Simulation summary

Q: What does DFT-r2SCAN give for CoNi₂AuN in P4/mmm, no. 123?
A: The density of states within about 0.4 eV of the Fermi level is 0.701 states/eV per atom, the spin polarisation near the Fermi level is -50.73 % and the largest spin moment on one atom is 1.823 μB.

Q: What does DFT-PBEsol give for a neutral aluminum vacancy (site 1 of 2) in MnCo₅Al₄ in P4/mmm, no. 123 (40 atoms per supercell)?
A: The density of states within about 0.4 eV of the Fermi level is 0.596 states/eV per atom, the spin polarisation near the Fermi level is 33.75 %, the net spin moment of the cell is 15.29 μB and the largest spin moment on one atom is 2.457 μB.

Q: What does BEEF-vdW give for Sr4Pd8BiSb3 in Fmm2?
A: The density of states within about 0.4 eV of the Fermi level is 0.447 states/eV per atom.

Q: What does DFT-HSE06 give for Gd₂Pd₄SiGe₃ in Amm2, no. 38?
A: The density of states within about 0.4 eV of the Fermi level is 0.379 states/eV per atom, the spin polarisation near the Fermi level is -6.40 %, the largest spin moment on one atom is 7.133 μB and the energy of mixing from GdPd2Si2 and GdPd2Ge2 in the I4/mmm structure is -1.687 meV/atom.

Task: estimate the DFT-r2SCAN result for GdOs₂ in P6₃/mmc, no. 194.
Answer: density of states within about 0.4 eV of the Fermi level 0.872 states/eV per atom, spin polarisation near the Fermi level 3.42 % and largest spin moment on one atom 7.165 μB

Task: estimate the DFT-PBEsol result for LuCuCoAsP in C2221.
Answer: density of states within about 0.4 eV of the Fermi level 0.374 states/eV per atom and energy of mixing from LuCuCoP2 and LuCuCoAs2 in the I-4m2 structure 7.663 meV/atom

Task: estimate the vdW-DF3-opt2 result for VRh₂Pt in Ama2, no. 40.
Answer: density of states within about 0.4 eV of the Fermi level 0.844 states/eV per atom

Task: estimate the DFT-PBEsol result for a neutral Rh-on-Al antisite (site 1 of 2) in RhNiAl2 in P4/mmm (24-atom cell) (remark: doubtful: the average over energy may be far from the value at the Fermi level itself, and can even change the other way).
Answer: density of states within about 0.4 eV of the Fermi level 0.515 states/eV per atom

Task: estimate the MVS result for a neutral silver vacancy (next to 2 Ag, 3 Al and 7 Zn) in Ag₃Zn₄Al₂ in C2/m, no. 12 (36 atoms per supercell).
Answer: density of states within about 0.4 eV of the Fermi level 0.282 states/eV per atom

Q: What does r²SCAN+rVV10 give for zinc replacing silicon in B20 nickel monosilicide (1 out of 16) (remark: doubtful: the average over energy may be far from the value at the Fermi level itself, and can even change the other way)?
A: The density of states within about 0.4 eV of the Fermi level is 0.289 states/eV per atom.

Q: What does DFT-PBEsol give for a neutral Cr interstitial in CuGaCr4S8 in F-43m (28-atom cell) (remark: not the ground state; doubtful: the moment doesn't fit the electron count, so bands are partly filled on this k-mesh)?
A: The density of states within about 0.4 eV of the Fermi level is 0.269 states/eV per atom, the spin polarisation near the Fermi level is -8.92 %, the net spin moment of the cell is 27.04 μB and the largest spin moment on one atom is 3.178 μB.

Q: What does DFT-r2SCAN give for copper replacing rhodium (8-fold site) in Sc₃Rh₄Ga in R3̄m, no. 166 (1 out of 16)?
A: The density of states within about 0.4 eV of the Fermi level is 0.387 states/eV per atom.